Cs3Rb3CdBr8 (R-3m, #166); r2SCAN+rVV10; effective hole mass parallel to the ab plane: 32 m_0; effective hole mass along the crystallographic c axis: 21 m_0
MnWN2 (Pbcm); r²SCAN; cohesive energy including spin-orbit coupling: 5.71 eV atom⁻¹
YFe4As2 (P42/mnm); r²SCAN; ΔE_f: -0.5 eV atom⁻¹
BaPt4B (P6/mmm); r²SCAN; absorption cross section per unit volume of a small sphere in water from 400 to 700 nm: 15 μm²/μm³; absorption cross section per unit volume of a small sphere in water from 700 to 1350 nm: 4.7 μm²/μm³
InSn2Se4 (I-42d, #122); r2SCAN+rVV10; shear modulus: 16.4 GPa; Young's modulus E: 42.8 GPa; Poisson coefficient: 0.31; density: 5.67 g/cm³; bulk modulus: 36.0 GPa; Ranganathan–Ostoja-Starzewski anisotropy index: 0.85
La6C2N (C2/m, #12); r2SCAN+rVV10; DOS(E_F): 0.68 per eV per atom
K3AmF8 (I4/mmm, #139); r²SCAN; ΔE_f: -3.1 eV atom⁻¹
MoSeI (F-43m, #216); r²SCAN; mean atomic volume: 25 Å³ per atom